Calculated properties

amorphous ternary oxide containing indium and gallium in a mole ratio of 2 to 1, In atom (bonded to 5 O; to 6 O without the defect; 2.54 Å from the defect) at an O vacancy holding one H (charge +1; as H on metal; the missing O was bonded to 4 In; nearest metals In at 2.1 Å, In at 2.1 Å, In at 2.4 Å, In at 2.5 Å and Ga at 3.4 Å) | LAK on r2SCAN geometries (remark: such values missed their lab check, which had only other elements; a learned potential made the glass) | ¹¹⁵In quadrupolar coupling constant C_Q: 317 MHz